Calculated properties

Within PBEsol on r2SCAN geometries, one impact of a neutral 50 eV Ar atom on α-cristobalite SiO2(101) with 4.9 single silanols per nm², after adding 4.9 HCl per nm² (0° incidence, aim 0.1 Å from the highest Si atom, line of flight 1.42 Å from Cl at +2.3 Å and 0.07 Å from H at +0.8 Å relative to the top, T_slab = 0 K) (remark: not checked against measurements; a longer run might end differently; one trajectory, not a mean) is found to have a lasting energy change of the relaxed slab holding the Ar and whatever left it, at rest, relative to the untouched slab and the free projectile of 4.91 eV.
Pd interface diffusion at the Cu(111) ∥ β-Si3N4(0001) CSL interface (periodic interface cell with 9:1 surface cells, 0° between the lattices, Si3N4 strain -0.3% × -0.3%) was studied in PBEsol (remark: the same calculation in r2SCAN missed its lab check; an idealized interface), where its migration energy of the Pd–vacancy pair on Cu sites along [-101] equals 1.15 eV and its migration energy of the Pd–vacancy pair on Cu sites along [1-21] equals 1.15 eV.
Within HSE06, Hg substituting for Si (Hg_Si) in zinc-blende Si0.5Ge0.5 (F-43m) (an ordered alloy, charge 0, spin 1, about C3v symmetry, nucleus: Si with 4 Ge at 2.37 to 2.40 Å, 4.78 Å from the atom with the most spin, mean of 3 alike) (remark: the ground state is unsure; the isotropic part lacks core polarization) is found to have a smallest-magnitude principal value of the ²⁹Si hyperfine tensor of -1.59 MHz, an intermediate-magnitude principal value of the ²⁹Si hyperfine tensor of -1.73 MHz and a ²⁹Si A-tensor eigenvalue of greatest magnitude of -5.19 MHz.
a bilayer of WSSe (S-W-Se from the bottom) on WSSe (Se-W-S from the bottom) sliding from AbA BcB to AbA CaC stacking (under a vertical pressure of 2 GPa, sites lettered from the bottom, anions in capitals) was studied in HSE06-D3(BJ) on r2SCAN+rVV10 geometries (remark: not checked against measurements), where its change in the vacuum-to-vacuum electric potential difference, top minus bottom equals 176.0 mV and its switchable vertical polarization in 2D (half the absolute difference in areal dipole density between the two states) equals 0.779 pC/m.